* gas-phase dissociative electron attachment e⁻ + SiMe(NH2)3 → SiMe(NH2)2⁻ + NH2: ωB97M-V//ωB97X-D3(BJ) (remark: not checked against measurements) thermochemical threshold energy at 0 K 4.01 eV